First-principles data

Formula & Symmetry & System & Method & Remark & Result \\
\hline
Rh & Fm-3m & cleavage through a sheet of Zr on Rh sites in the (111) plane, 4.0 Zr per nm² or 1 per 4 primitive cells of the plane, neutral cell, cut between atomic planes 2.19 Å apart & DFT (r2SCAN) & r2SCAN probably overstates the clean faces' magnetism & traction (at a rigid opening of 2.2 Å) 5.46 GPa \\
CoSi$_2$ (cobalt disilicide) & Fm$\bar{3}$m & (211) cleavage, fluorite-type structure, cut between atomic planes 1.08 Å apart, with Co and Si outermost on both sides & DFT (r2SCAN) & - & traction (at a rigid opening of 0.15 Å) 18.4 GPa; traction (at a rigid opening of 0.3 Å) 28.0 GPa; traction (at a rigid opening of 0.45 Å) 31.9 GPa; traction (at a rigid opening of 0.51 Å) 32.1 GPa; traction (at a rigid opening of 0.6 Å) 31.7 GPa; traction (at a rigid opening of 0.8 Å) 28.5 GPa \\
Mo & Im-3m & cleavage through a sheet of Hf on Mo sites in the (100) plane, 2.52 Hf per nm² or 1 per 4 primitive cells of the plane, neutral cell, cut between atomic planes 1.58 Å apart & DFT (r2SCAN) & r2SCAN probably overstates the clean faces' magnetism & traction (at a rigid opening of 2.2 Å) 12.4 GPa \\
LiNbO$_3$ (lithium metaniobate) & R3c & (10$\bar{1}$0) cleavage, LiNbO3-type structure, a corrugated cut whose sides interlock by 0.24 Å, with O outermost on one side and Li and O on the other & DFT (r2SCAN) & - & traction (at a rigid opening of 1.05 Å) 27.9 GPa; traction (at a rigid opening of 1.4 Å) 19.8 GPa; traction (at a rigid opening of 1.9 Å) 10.9 GPa; traction (at a rigid opening of 2.6 Å) 4.42 GPa; traction (at a rigid opening of 3.6 Å) 1.15 GPa \\
Pb (elemental lead) & Fm$\bar{3}$m & (110) cleavage, cut between atomic planes 1.77 Å apart & DFT (r2SCAN) & - & traction (at a rigid opening of 1.4 Å) 3.46 GPa; traction (at a rigid opening of 1.9 Å) 2.47 GPa; traction (at a rigid opening of 2.6 Å) 1.34 GPa; traction (at a rigid opening of 3.6 Å) 0.46 GPa \\